| formula | space group | theory | result |
|---|---|---|---|
| Ca5In4Ge | P4/mmm, no. 123 | r2SCAN | ε″ (interband, 0.5 eV) 43; ε″ (interband, 0.75 eV) 25; ε″ (interband, 1 eV) 18; ε″ (interband, 1.25 eV) 16; ε″ (interband, 1.5 eV) 17; ε″ (interband, 2 eV) 9.3 |
| Ba2CaAsO6 | Fm-3m | r2SCAN | spontaneous magnetization 0.083 T; spin polarization ratio at the Fermi level -100 % |
| LiUPuSe4 | Imma, no. 74 | r²SCAN+rVV10 | DOS at the Fermi level 0.14 per eV per atom |
| RhPt2Zn6 | C2/m, no. 12 | r2SCAN | DOS at the Fermi level (SOC included) 0.24 per eV per atom; E_coh with spin-orbit coupling 3.13 eV atom⁻¹ |